First-principles data

Calculations on interstitial H in amorphous InGaZnO4 (cooled at 270 K/ps) (168-atom sample no. 5) with HISS + transition-state theory with r2SCAN prefactors (remark: a learned potential made the glass; the activation energy is too high, to judge by measurements) yield a log10 of the defect's diffusivity in cm²/s (charge +1, at 100 °C) of -14.8, a log10 of the defect's diffusivity in cm²/s (charge +1, at 200 °C) of -11.8, a log10 of the defect's diffusivity in cm²/s (charge +1, at 300 °C) of -9.9 and a log10 of the defect's diffusivity in cm²/s (charge +1, at 400 °C) of -8.7.
With r2SCAN + transition-state theory, we obtain for interstitial H in amorphous In-Ga-Zn oxide (In:Ga:Zn = 4:1:1) (mean over samples) (remark: a learned potential made the glass; the activation energy is too high, to judge by measurements) a log10 of the defect's diffusivity in cm²/s (at 100 °C, Fermi level at the conduction band minimum, with trapping at charge -1) of -17.8, a log10 of the defect's diffusivity in cm²/s (at 200 °C, Fermi level at the conduction band minimum, with trapping at charge -1) of -14.4, a log10 of the defect's diffusivity in cm²/s (at 300 °C, Fermi level at the conduction band minimum, with trapping at charge -1) of -12.2 and a log10 of the defect's diffusivity in cm²/s (at 400 °C, Fermi level at the conduction band minimum, with trapping at charge -1) of -10.6.